{"compound": "gaseous MoBr5", "system": "name: molybdenum pentabromide", "method": "B2GP-PLYP-D3(BJ)//ωB97X-D3(BJ)", "remark": "not checked against measurements", "vertical ionisation energy (VIE) [eV]": 8.31, "E(neutral) − E(anion) with both at the neutral equilibrium geometry [eV]": 3.18, "electron affinity E(optimized neutral) − E(optimized anion) [eV]": 3.87, "VDE of the anion [eV]": 3.87}
{"compound": "AlN", "system": "C at an interstitial site", "method": "r²SCAN with HSE06 band edges", "remark": "a lower state may be missing", "zero-phonon energy for hole capture at a centre of charge 0 [eV]": 2.87, "structural relaxation energy after a defect of charge 0 captures a hole [eV]": 1.15, "mean phonon energy ħω for hole capture at q = 0 [meV]": 95, "lower limit of the Huang-Rhys parameter for hole capture at q = 0": 12.1, "classical barrier ΔEb for non-radiative hole capture in the 0 charge state [eV]": 0.64, "emission FWHM at 300 K for hole capture in charge state 0 [eV]": 0.80}
{"compound": "Si", "space_group": "Fd-3m", "system": "ordered alloy with Sn on 1 of 32 Si sites, neutral Si31Sn cell of symmetry I-43m, in tension along [111], other stresses relaxed", "method": "RPBE", "remark": "not checked against measurements; earlier instabilities weren't tested", "ideal tensile strength (first maximum of the true stress) [GPa]": 17.5, "engineering strain corresponding to the ideal tensile strength [%]": 17.5, "Δσ_ideal/σ_ideal(pure host) [%]": -4.8}
{"compound": "neutral Mo atom interacting with a neutral Au atom in vacuum", "system": "lowest-energy state found, with respect to the isolated atoms", "method": "scalar-relativistic r²SCAN", "remark": "not checked against measurements", "interaction energy ΔE_int at 0.35 Å [eV]": 11053.3, "interaction energy ΔE_int at 0.4 Å [eV]": 7595.9, "interaction energy ΔE_int at 0.45 Å [eV]": 5292.7, "interaction energy ΔE_int at 0.5 Å [eV]": 3762.2, "interaction energy ΔE_int at 0.6 Å [eV]": 2051.7, "interaction energy ΔE_int at 0.7 Å [eV]": 1191.4}
{"compound": "CH₃C(C)CC(CH₂)CH₂(a) → CH₃C(C)CC(CH)CH₂(a) + H(a) on the Ru(10-15) facet", "method": "r²SCAN+rVV10//rev-vdW-DF2", "remark": "the same calculation in rev-vdW-DF2 missed its lab check", "ETS − EIS, with the adsorbed reactant as initial state [eV]": 0.62}
{"compound": "Ge on In's site with added H near the interface of amorphous HfO2 on amorphous In3GaZn2O8", "system": "3.3 Å into the amorphous In3GaZn2O8 from interface 1", "method": "HSE06", "remark": "one site in one model; its depth differs with its charge; not checked against measurements", "energy released on binding a free H atom, with the Fermi level at the valence-band maximum of amorphous In₃GaZn₂O₈ [eV]": 4.78, "hydrogen binding energy (positive when bound, relative to the free atom) for a midgap Fermi level in amorphous In₃GaZn₂O₈ [eV]": 3.64, "binding energy Eb referenced to an isolated H atom, positive for a bound state, for the Fermi level at the conduction band minimum of amorphous In₃GaZn₂O₈ [eV]": 2.51}
{"compound": "ZnGaInO₄", "space_group": "#10", "system": "F at an interstitial site, Ga and Zn ordered in rows, charge +2, spin 3/2, about Cs symmetry, nucleus: O with 1 Ga at 1.90 Å and 2 Zn at 2.03 Å, with the most spin", "method": "r²SCAN on HSE06 geometries", "remark": "in a test radical the isotropic part was over 25% off the all-electron value", "isotropic hyperfine parameter a for ¹⁷O [MHz]": -26.2, "anisotropic ¹⁷O hyperfine coupling constant b (A∥ = a + 2b) [MHz]": -28.7}
{"compound": "amorphous InGaZnO_x (In/Ga/Zn molar ratio 3/1/2)", "system": "In atom (bonded to 6 O; to 5 O without the defect; 2.59 Å from the defect) at interstitial H (charge -1; as a hydroxyl; nearest metals In at 2.6 Å, In at 2.6 Å, Ga at 2.7 Å, Zn at 2.8 Å and In at 3.1 Å)", "method": "HSE06 on r²SCAN geometries", "remark": "such values missed their lab check, which had only other elements; a learned potential made the glass; it may ionize in a larger cell; metals trap two of the electrons, and in HSE06 such forms are almost never as stable as charge +1", "¹¹⁵In nuclear quadrupole coupling constant (C_Q) [MHz]": 135}
{"compound": "Al₂O₃/cation-terminated In₀.₅Ga₀.₅As(001)", "system": "O atom (bonded to 4 Al at 1.81 to 1.99 Å; 3.9 Å from the defect's centre; 3.2 Å into the amorphous Al2O3 from the interface) at an O vacancy (charge +2; 5.8 Å into the amorphous Al2O3 from the interface) in a stack", "method": "PBEsol ΔSCF on HSE06 geometries", "remark": "atoms' shifts narrowly missed their lab check; one small model of the interface; the alloy is an ordered stand-in; atoms move off their sites", "O 1s core-level shift (CLS) referenced to the same atom in the defect-free cell [eV]": 1.34, "O 1s core-level shift in the initial-state approximation, with respect to the same atom in the absence of the defect [eV]": 1.37, "ΔEB^final(O 1s), screening term only, vs. the same atom without the defect [eV]": -0.03}
{"compound": "the gas-phase ion-pair formation e⁻ + InCl3(thf) → InCl3⁻ + THF⁺ + e⁻", "system": "thf: tetrahydrofuran", "method": "ωB97M-V//ωB97X-D3(BJ)", "remark": "not checked against measurements", "thermodynamic energy threshold E_thr at 0 K [eV]": 7.99}
{"compound": "wurtzite GaN containing 8.33 at.% boron relative to total cations", "system": "Ga₄₄B₄N₄₈ SQS (one configuration), (0001) film strained biaxially by +1%, homogeneous +P to -P or reverse switching through the layered hexagonal structure", "method": "PBEsol", "remark": "not checked against measurements", "polarisation switching barrier [meV per formula unit]": 435.1, "energy of the switched state relative to the initial state, with the dopant sites unchanged [meV per formula unit]": 0.0}
{"compound": "CoCp(CO)2 adsorbed on hydroxylated monoclinic HfO2(-111), with 2.3 terminal OH and 2.3 bridging OH per nm²", "system": "adsorbed without dissociation, 0.76/nm²", "method": "r²SCAN+rVV10", "remark": "a bond of the surface opens", "substrate deformation energy E_def,sub [eV]": 2.68, "adsorbate deformation energy [eV]": 1.85, "adsorbate-surface interaction energy relative to the deformed fragments [eV]": -5.63, "nonlocal correlation contribution to the adsorption energy (dispersion) [eV]": -0.66}
{"compound": "alpha-quartz SiO₂", "space_group": "#154", "system": "O interstitial next to an As atom occupying a Si lattice site, charge 0, spin 1/2, about C1 symmetry, nucleus: Si with 4 O at 1.61 Å, 3.25 Å from the atom with the most spin", "method": "r²SCAN on HSE06 geometries", "remark": "the isotropic part lacks core polarization", "²⁹Si isotropic hyperfine coupling constant [MHz]": 0.25, "²⁹Si dipolar hyperfine coupling T (A∥ = a_iso + 2T) [MHz]": -0.41}
{"compound": "β-Ga₂O₃", "system": "H at an interstitial site next to a C atom occupying an O lattice site, charge -1, at a 3-fold site of O, Cs symmetry, local vibrational mode: the highest of 4, mainly a stretch of C-H", "method": "r2SCAN", "anharmonic fundamental wavenumber without mode coupling [1/cm]": 3057, "ν_anh(0→2) [1/cm]": 5997, "anharmonic fundamental wavenumber with deuterium substituted for hydrogen [1/cm]": 2262, "anharmonicity-corrected H/D isotopic wavenumber ratio": 1.352, "(ν_anh − ν_harm)/ν_harm [%]": -3.7}
{"compound": "interstitial oxygen in amorphous indium gallium oxide (In:Ga = 1:2)", "system": "EF = E_CBM, μ_O = ½E(O₂), peroxide site, bond lengths at q = 0: O(1)–Ga 1.95 Å, O(1)–In 2.25 Å, O(2)–Ga 1.97 Å, O(2)–In 2.30 Å", "method": "HSE06", "remark": "a learned potential made the glass; not checked against measurements, and a related check on crystals missed; one site in one model", "formation energy of the defect in the 0 charge state [eV]": 0.99}
{"compound": "adsorbed Sc(CH₃CH(CH₂)CH₃)Br₂ on the aluminum/scandium-terminated (111) surface of Al₃Sc", "method": "rev-vdW-DF2", "Bader net charge Q_ads [e]": -0.48, "work-function difference between the surface with and without the adsorbate, one adsorbate per 1.16 nm² [eV]": -0.18, "upper end of the adsorbate's harmonic vibrational spectrum [1/cm]": 3012}